Simulation summary

* Zr4GeP2 (space group P21/m), neutral H interstitial, 28-atom cell: r²SCAN+rVV10 density of states within about 0.4 eV of the Fermi energy 0.421 states/eV per atom
* A15 V3Sn: BEEF-vdW density of states within about 0.4 eV of the Fermi energy 1.424 states/eV per atom
* NbW2S3Se3 (space group P3m1), neutral selenium-site vacancy (site 1 of 3), supercell of 36 atoms: MS-B86bl density of states within about 0.4 eV of the Fermi energy 0.142 states/eV per atom
* WFe2Ni (space group P4/mmm): r2SCAN meta-GGA density of states within about 0.4 eV of the Fermi energy 0.650 states/eV per atom, spin polarisation near the Fermi level -8.61 %, maximum spin magnetic moment on a single atom 1.722 μ_B
* HfPt2NiSi4 (space group Pm): r²SCAN+SOC density of states within about 0.4 eV of the Fermi energy 0.337 states/eV per atom
* TiSi2 (space group P3212), Re substituting for Ti, 1 in 9: HSE06 hybrid DFT density of states within about 0.4 eV of the Fermi energy 0.254 states/eV per atom
* Pt2GeSi (space group Pmc21), neutral platinum-site vacancy (site 3 of 4), supercell of 32 atoms: HSE12 density of states within about 0.4 eV of the Fermi energy 0.191 states/eV per atom
* Ti3Se5 (space group P-1), phosphorus substituting for selenium (site 3 of 5), substitution level 1/20: DFT (PBEsol) density of states within about 0.4 eV of the Fermi energy 0.553 states/eV per atom
* V2CoAl (space group I4/mmm), neutral V vacancy (next to 5 Al, 4 Co and 5 V), 32-atom cell: DFT (PBEsol) density of states within about 0.4 eV of the Fermi energy 0.961 states/eV per atom, spin polarisation near the Fermi level 0.78 %, maximum spin magnetic moment on a single atom 0.415 μ_B
* Sn2Pt3S2Se8 (space group P3m1): OFR2 density of states within about 0.4 eV of the Fermi energy 0.138 states/eV per atom
* Sc2FePd (space group P4/mmm): DFT-LDA density of states within about 0.4 eV of the Fermi energy 0.587 states/eV per atom
* Ti6GaSi (space group P-6m2): optB88-vdW density of states within about 0.4 eV of the Fermi energy 1.027 states/eV per atom